Simulation summary

r2SCAN with HSE06 band edges run on fluorite CeO2, Ru at an interstitial site (remark: a lower state may be missing; an unsure finite-size correction; a charge may not be stable) finished: zero-phonon transition energy for hole capture by the q = +3 defect = 2.01 eV, lattice reorganization energy λ (h⁺ capture, initial q = +3) = 1.12 eV, mean phonon energy ħω for hole capture at q = +3 = 39 meV, lower limit on the Huang–Rhys factor for hole capture by a center of charge +3 = 29.1, classical barrier ΔE_b for non-radiative hole capture in the +3 charge state = 0.17 eV, free-to-bound emission linewidth at 300 K (hole capture in charge state +3) = 0.62 eV
r2SCAN+rVV10//rev-vdW-DF2 run on *SiBr2Cl → *SiBrCl + *Br on t-WSi2(112) (tetragonal phase, Si-terminated) (remark: the same calculation in rev-vdW-DF2 missed its lab check) finished: E_a from the adsorbed reactant = 0.14 eV
r²SCAN run on amorphous oxide with a metal composition of In:Ga:Zn = 2:1:1, In atom (bonded to 5 O; 3.22 Å from the defect) at interstitial H (charge -1; as H on metal; nearest metals Zn at 1.6 Å, In at 2.1 Å, Ga at 2.7 Å, Zn at 2.8 Å and In at 3.2 Å) (remark: such values missed their lab check, which had only other elements; a learned potential made the glass; usually not the lowest form at this charge) finished: ¹¹⁵In nuclear quadrupole coupling constant (C_Q) = -166 MHz, electric field gradient asymmetry parameter = 0.18
PBE0-D3(BJ)//ωB97X-D3(BJ) run on the gas-phase dissociative electron attachment e⁻ + ZrClI → ZrCl + I⁻ (remark: not checked against measurements; a ground state's spin is unsure) finished: 0 K thermochemical limit for the reaction = 0.88 eV
PBE0-D3(BJ) on r2SCAN+rVV10 geometries run on GeS2 glass, one H2 molecule, bottleneck of one cell, ring = 9 Ge + 9 S, d(bottleneck center–nearest atom) = 2.64 Å in the unperturbed host, guest–host d_min = 2.81 Å for H···S (remark: not checked against measurements; a learned potential made the glass; one of the path's saddles is unconfirmed, so the barrier may be too low) finished: E_TS − E_gas for permeation (TS: highest point of the easiest path through the glass, gas: free-gas reference state) = 0.08 eV, percolation barrier for diffusion through the glass, measured from the deepest site = 0.21 eV
r²SCAN run on amorphous oxide with a metal composition of In:Ga:Zn = 10:1:1, O atom (bonded to 4 In; 3.24 Å from the defect) at an O vacancy holding one H (charge -1; as H on metal; the missing O was bonded to 4 In; nearest metals In at 2.2 Å, In at 2.2 Å, In at 2.2 Å, In at 2.3 Å and In at 3.6 Å) (remark: not checked against measurements; a learned potential made the glass; it may ionize in a larger cell; metals trap two of the electrons, and in HSE06 such forms are almost never as stable as charge +1; without the cell's charged background, about 0.2 eV higher per unit of positive charge; with the core hole its sign may differ) finished: ΔE_B(O 1s, initial state) with respect to the pristine-film O average = 0.12 eV, O 1s BE shift (initial state only, same atom, defective minus pristine) = -0.14 eV
r2SCAN-D4//ωB97X-D3(BJ) run on reactant complex of the gas-phase oxidative addition Ru(dmbd)(CO)2 + CH3CH2I → Ru(C2H5)(dmbd)I(CO)2, singlet; dmbd: 2,3-dimethylbutadiene (remark: not checked against measurements) finished: enthalpy relative to the separated reactants at 298 K = -84.8 kJ/mol
r2SCAN molecular dynamics run on graphite(0001) slab, one impact of a neutral 5 eV Ar atom, projectile launched 45° from the normal, aimed to miss one top-layer carbon atom by 2.00 Å and another by 1.01 Å, 0 K substrate, depths taken from the highest host atom, negative above it (remark: the total energy wasn't well conserved; one trajectory, not a mean) finished: E_kin of the slab at 1.3 fs = 0.00 eV, E_kin of the slab at 15.6 fs = 0.01 eV, E_kin of the slab at 28.6 fs = 0.04 eV, E_kin of the slab at 44.2 fs = 0.23 eV, E_kin of the slab at 52 fs = 0.51 eV, E_kin of the slab at 62.4 fs = 1.01 eV
r2SCAN+rVV10 run on (0001)-oriented 4H-SiC whose topmost Si atoms each carry one OH, etch step (*C)3Si(OH) + HBr(g) → (*C)3SiBr + H2O(g) (HBr replacing OH), supercell cross-section 0.98 nm² (remark: this method missed its lab check on barriers; a higher saddle may lie on the way; on the hexagonally stacked one of this polytype's two terraces; the saddle covers only a later part of the step; the saddle covers only part of the step; the saddle may be that of another motion) finished: backward activation energy E_a,b (adsorbed products as reference) = 2.21 eV
PBEsol on r2SCAN geometries run on Ti2CN in I41/amd, no. 141, substitutional Co on the C site, alloy with ordered site occupancies (remark: not checked against measurements) finished: defect formation energy of dissolved Co, carbon chemical potential from diamond, Co from its bulk = 3.92 eV
HSE06 on r2SCAN geometries run on Ga2O3 in the amorphous phase, O atom (bonded to 3 Ga; 3.03 Å from the defect) at an O vacancy (charge +2; the missing O was bonded to 3 Ga; nearest metals Ga at 2.3 Å, Ga at 2.4 Å, Ga at 2.7 Å, Ga at 3.0 Å and Ga at 3.3 Å) (remark: such values missed their lab check; a learned potential made the glass) finished: ¹⁷O quadrupolar coupling constant C_Q = 4.29 MHz
ωB97M-V//ωB97X-D3(BJ) run on gas-phase dissociation B(SiMe3)Cl2⁻ → BCl2 + SiMe3⁻ (remark: not checked against measurements) finished: energy change on dissociation at 0 K = 3.57 eV
r2SCAN ΔSCF on r2SCAN+rVV10 geometries run on bare CoSi2(111), ending in a Si-Co-Si trilayer, N atom (bonded to 3 Si, and to Si of the surface) of intact adsorbed trisilylamine, coverage 0.91 per nm² (remark: not checked against measurements; at best metastable, as a reacted form is lower) finished: N 1s binding energy shift relative to N bonded to 3 Si in gas-phase SiH3(NSi2H6), with the work function of the adsorbate-free surface added = 0.08 eV, initial-state component of the N 1s XPS chemical shift with respect to N coordinated by 3 Si in gaseous SiH3(NSi2H6), after addition of the adsorbate-free substrate's work function = 2.68 eV, screening contribution to the N 1s binding energy shift with respect to N bound to 3 Si in gaseous SiH3(NSi2H6), with the work function of the adsorbate-free surface added = -2.60 eV
RPBE on r2SCAN+rVV10 geometries run on one chromium atom on free-standing graphene with a six-atom hole (one ring) whose 6 rim atoms each carry one fluorine atom (remark: the same calculation in r2SCAN+rVV10 missed its lab check; a lower state that displaces an atom of the sheet isn't counted) finished: E_b at the lowest-energy site, relative to the free atom (positive = bound) = 0.04 eV, energy relative to an adatom on the pristine sheet at its deepest site = -0.08 eV
transition-state theory on HSE06-D3(BJ)//r2SCAN+rVV10 run on Si0.5Ge0.5(100)-(2×1), with one H on each dimer atom, etch step (*Ge)2Ge(OH)2 + H2O(g) → (*Ge)Ge(OH)3 + *GeH (H2O breaking the Ge-Ge back bond; once the site has reacted with 1 H2O), 1.22 nm² cell (remark: r2SCAN+rVV10 missed its lab check on barriers; one random arrangement of the alloy) finished: lg(r/s⁻¹) per free surface site at 25 °C, starting from the gas at a pressure of 1 Torr = -16.7, lg(r/s⁻¹) per free surface site at 250 °C, starting from the gas at a pressure of 1 Torr = -8.4, lg(r/s⁻¹) per free surface site at 600 °C, starting from the gas at a pressure of 1 Torr = -3.9, log10 of the rate constant (s⁻¹) from the adsorbed state at 25 °C = -12.8, log10 of the rate constant (s⁻¹) from the adsorbed state at 250 °C = -1.8, log10 of the rate constant (s⁻¹) from the adsorbed state at 600 °C = 4.1
RPBE on rescaled PBEsol geometries run on NiSi2, (335)-oriented surface, CaF₂ structure, non-reconstructed, cut off-axis from (111), complete Si–Ni–Si sandwich atop each terrace, step-edge termination with the next-to-lowest PBEsol energy midway between the Si-rich and Ni-rich limits, fewest neighbors on Si (5), 1 more Si per edge repeat than bulk and terraces account for (remark: not checked against measurements) finished: electron work function = 4.55 eV
HSE06 (relaxed in HSE06) run on O vacancy holding two H in amorphous In-Zn oxide (In:Zn = 2:1), site-averaged (remark: a learned potential made the glass; not checked against measurements; the RPA puts such levels lower in energy) finished: charge-state transition level (2+/0) under the CBM = -1.01 eV, (+2/0) charge transition level below the conduction band minimum, after any downhill hop in each charge state = -0.95 eV
ωB97M-V//ωB97X-D3(BJ) run on gaseous BCl2(NEtMe), name: dichloro(ethylmethylamino)borane (remark: not checked against measurements) finished: first adiabatic ionization energy = 8.98 eV
LAK + Landauer transport run on Cl-doped Σ5 (310)[001] symmetric tilt grain boundary in bcc Mo, solute in place of Mo, solute density per area 6.37 nm⁻² (remark: the same calculation in r2SCAN missed its lab check on pure metals' clean boundaries; the solute changed the boundary's structure; may not be converged) finished: change in specific resistance relative to the clean grain boundary = 0.805 fΩ m², Sharvin-corrected specific resistance = 1.51 fΩ m², average reflection probability R = 64.1 %, Landauer G/A = 0.4252 ×10¹⁵ S/m²
ωB97M-V//ωB97X-D3(BJ) run on gas-phase silylation SiHCl3 + SiHCl3 → Si2Cl6 + H2 (remark: not checked against measurements) finished: 298 K reaction enthalpy = 19.2 kJ/mol, ΔG_rxn (100 °C, 1 bar) = 39.8 kJ/mol, ΔG_rxn (200 °C, 1 bar) = 46.0 kJ/mol, ΔG_rxn (300 °C, 1 bar) = 52.1 kJ/mol, ΔG_rxn (400 °C, 1 bar) = 58.1 kJ/mol
r2SCAN ΔSCF on HSE06 geometries run on a-SiO2/a-InGaZnO4 stack, O atom (bonded to 2 Si at 1.63 Å with an angle of 131°; 4.9 Å from the defect's centre; 5.5 Å into the amorphous SiO2 from the interface) at an O vacancy (charge 0; 3.0 Å into the amorphous SiO2 from the interface) in a stack (remark: atoms' shifts narrowly missed their lab check; one small model of the interface; includes this model's interface dipole) finished: O 1s core-level shift with respect to the mean binding energy in the interior of a-InGaZnO4 without the defect = 1.53 eV
optB88-vdW//rev-vdW-DF2 run on decomposition of adsorbed Ti(CH3CH(CH2)CH3)Cl3 to adsorbed Ti(CH3C(CH2)CH3)Cl3 and an adsorbed hydrogen atom on the aluminum-terminated (110) surface of Al3Ti (remark: this method puts whole depositions too far uphill) finished: surface reaction energy ΔE, each adsorbate in its own cell = 0.45 eV
RPBE//rev-vdW-DF2 run on surface decomposition of SiHBr* to SiH* + Br* on the Si termination of NbSi2(10-12) (remark: an earlier saddle may be higher) finished: E_a from the adsorbed reactant = 0.55 eV
HISS run on Si2N2O in Cmc21, no. 36, Si vacancy, total magnetic moment 0 μB for q = -2 and 1 μB for q = -3, metastable configuration at q = -3 (remark: a lower electronic state was found; such values missed their lab check) finished: vertical absorption energy for exciting an electron from the defect at charge -3 to the conduction band = 6.07 eV, E_em for hole capture at q = -3 (vertical, if radiative) = 1.36 eV
HSE06 ΔSCF on r2SCAN+rVV10 geometries run on surface-hydroxylated (0001) α-Al2O3 (areal density of bridging OH = 15.3 nm⁻²), Ga atom (in C2H6Ga; bonded to 2 C, and to 2 O of the surface) of the adsorbed product of the step O-H* + GaMe3 → O-GaMe2* + CH4, adsorbed at an areal density of 0.73/nm² (remark: its lab check passed, but had no case like this; its calibration, in a metal, may not carry over; the product may have lower forms) finished: Ga 2p3/2 BE (vs. E_vac of the adsorbate-free surface, one-point calibration to experiment) = 1121.34 eV
harmonic transition-state theory on RPBE//rev-vdW-DF2 run on the reaction CH3NC(CH2)NCH3* → CH3NC(CH2)NCH2* + H* on Si-terminated MnP-type RhSi(011) (axes b < a < c) finished: log10 k_fwd (s⁻¹) at 200 °C = 1.5, log10 k_fwd (s⁻¹) at 300 °C = 3.4, log10 k_fwd (s⁻¹) at 400 °C = 4.8, base-10 logarithm of the per-site reverse rate constant in s⁻¹ at 300 °C and unit coverages = 10.1
r2SCAN+rVV10 run on a free-standing (100) film of 2 cation layers cut from monoclinic (P21/c) ZrO2, bare (remark: not checked against measurements) finished: cation interlayer distance d_1,2, counted from the surface and averaged over the two sides of the slab = 2.117 Å
GGA-PBEsol run on sphalerite (ZnS), O at an interstitial site, in the most stable geometry along its diffusion pathway (remark: not checked against measurements) finished: relaxation volume ΔV_rel of the 0 charge state = 11.3 Å^3
r2SCAN-D4//ωB97X-D3(BJ) run on gaseous PhNO2, name: nitrobenzene finished: first adiabatic ionization energy = 9.67 eV
a collision-limit estimate on PBE0-D3(BJ) run on gas-phase reaction Y(tBu)Cl2 → YCl2 + tBu (remark: not checked against measurements) finished: upper-bound log10 k(p→∞) at 200 °C, with k in s⁻¹ = -6.4, upper-bound log10 k(p→∞) at 300 °C, with k in s⁻¹ = -1.9, upper-bound log10 k(p→∞) at 400 °C, with k in s⁻¹ = 1.2
HSE run on InGaZnO4 in P2/m, no. 10, Zn-on-Ga antisite, ordered-cation model, N↑ − N↓ equivalent to 1 μB at q = 0 and 0 μB at q = -1 (remark: such values missed their lab check) finished: full width at half maximum of the emission band at 0 K for electron capture at charge 0 = 0.50 eV
ωB97M-V/SMD//B3LYP-D4 run on second transition state in the aqueous cleavage of the Si-F bond of Si(OSiH3)3-F (a cluster model of fluorinated SiO2) by water, 3 further explicit waters, in pure water, associative path; at this point: 3 H transfers finished: bond order (Wiberg) of the Si–F linkage to the departing fragment = 0.46, intrinsic atomic orbital (IAO) charge on the Si center = 1.89 e, intrinsic atomic orbital (IAO) charge of the departing fluorine = -0.63 e